Calculated properties

According to DFT (r2SCAN), a Si vacancy near the interface of HfSiO4 on Si(001) (4.6 Å into the Si from interface 1, the upper (001) face of Si against HfSiO4, at a site bonded to 4 Si, Fermi level at the VBM of Si, against Si) (remark: one site in one model; a nearby site is lower; a lower state of another sort isn't counted; not checked against measurements) has a formation energy for a defect charge of +2 of 3.50 eV, a formation energy for a defect charge of 0 of 3.17 eV and a formation energy for a defect charge of -2 of 4.50 eV.
At the r2SCAN+rVV10//rev-vdW-DF2 level, HCOO(ads) on Rh(111) at a preadsorbed hfac coverage of 1.3 nm⁻² (1.57 nm² cell, hfac: hexafluoroacetylacetonate) (remark: the same calculation in rev-vdW-DF2 missed its lab check on clean surfaces; the slab's lower magnetic state isn't used) shows a formation energy (gas-phase references: H2O, CH4, H2) of 1.04 eV.